Calculated properties

Compound	Space group	System	Method	Remark	Result	measured
wurtzite zinc oxide	-	-	HSE	-	calculated band-gap energy 2.55 eV	band gap = 3.35 eV (hexagonal)
Zr3In2N2	R-3m	-	r²SCAN	-	calculated density 7.45 g/cm^3; cohesion energy 5.68 eV/atom; density of states at the Fermi level 0.63 per eV per atom	-
LiMg2GaTe4	Pmn21, #31	-	HSE	-	calculated band-gap energy 2.61 eV	-
Sc2Mo3O12	Pbcn	interstitial H	the study of a defect (r2SCAN, against HSE06's band edges)	-	mid-gap defect formation energy in the most favourable chemical-potential limit 0.11 eV	-
ScInS2	R-3m, #166	-	r²SCAN	-	volume 22.7 Å3/atom	-
zinc aluminum telluride	I-4, #82	-	a search for surface states (r2SCAN+rVV10)	may differ on a face or cut of like energy	calculated total extent of surface states into the band gap 0.60 eV; calculated intrusion of filled surface bands into the bulk gap 0.60 eV; calculated band gap narrowing due to unoccupied surface states 0.00 eV	-
Bi2Ge3Te6	P63mc, #186	-	optB86b-vdW	-	calculated density 6.89 g/cm^3; energy relative to competing phases 32 meV/atom; density of states at the Fermi level 0.13 per eV per atom	Bi2Ge3Te6 (hexagonal, R-3m): density = 7.15 g/cm³ (experimental density)
Zr2Cu2Zn15(11-20) surface	R-3m, #166	-	r²SCAN	-	work function φ 4.28 eV	-